DFT results

Compound & Symmetry & System & Functional & Remark & Substitution energy [eV] \\
\hline
Al$_8$C$_3$N$_4$ & R$\bar{3}$m, rhombohedral & F dopant on a N site (FN) (site 2 of 2), 1/12 substitution & r²SCAN & - & 0.53 \\
B$_2$La$_3$Pt$_9$Zn & P$\bar{3}$m1, trigonal & Cl dopant on a B site (ClB), 1/4 substitution & MACE-MPA-0 (machine-learned potential) & - & 0.70 \\
OII-HfO$_2$ & - & Pb dopant on a Hf site (PbHf), 1/8 substitution & r2SCAN+rVV10 & - & 8.89 \\
Al$_2$CaLaSi$_2$ & P$\bar{3}$m1, trigonal & Hf dopant on a Ca site (HfCa), 1/4 substitution & PBEsol & - & 0.45 \\
PtCoO2 & R-3m & P substituting for O, 1 in 14 & r²SCAN & - & 3.74 \\
Si$_3$Zr$_5$ & Fmmm, orthorhombic & Hf dopant on a Zr site (HfZr) (14-fold site), 1/20 substitution & PBEsol & - & 0.14 \\
CaMg$_8$ & I4/mmm, tetragonal & Zn dopant on a Mg site (ZnMg) (next to 1 Ca and 11 Mg), 1/24 substitution & optPBE-vdW & - & -0.13 \\
BaO$_8$P$_2$Si & C2/m, monoclinic & Sn dopant on a P site (SnP), 1/8 substitution & PBEsol+D3(BJ) & doubtful: it includes the strain energy of another functional's geometry & 7.00 \\
CuPt$_6$W & P4/mmm, tetragonal & Ga dopant on a Pt site (GaPt) (next to 4 Cu and 8 Pt), 1/24 substitution & r2SCAN+rVV10 & - & -1.11 \\
A15 IrV$_3$ & - & Li dopant on an Ir site ($\mathrm{Li_{Ir}}$), 1/8 substitution & BLYP & doubtful: it includes the strain energy of another functional's geometry & 3.39 \\
fergusonite LuNbO$_4$ & - & Sn dopant on a Lu site (SnLu), 1/4 substitution & r²SCAN & - & 7.50 \\
BaGa$_3$Mn & P4/mmm, tetragonal & Zn dopant on a Ga site (ZnGa), 1/18 substitution & HSE06 & doubtful: it includes the strain energy of another functional's geometry & 0.58 \\
Sr2AuZn3 & Fmmm & Cd substituting for Zn (site 2 of 2), 1 in 18 & HSE06 & - & -0.03 \\
AgCuGeHgSe$_4$ & I$\bar{4}$, tetragonal & Ga dopant on a Hg site (GaHg), 1/4 substitution & MACE-MPA-0 (machine-learned potential) & - & -0.44 \\
C$_4$Ta$_3$Zr & Pmmm, orthorhombic & Hf dopant on a Zr site (HfZr), 1/4 substitution & PET-MAD-S 1.6 (machine-learned potential) & - & -0.19 \\
Cd$_2$SSe$_3$Zn$_2$ & Amm2, orthorhombic & Te dopant on a Se site (TeSe) (site 2 of 2), 1/12 substitution & SG4 & - & 0.61 \\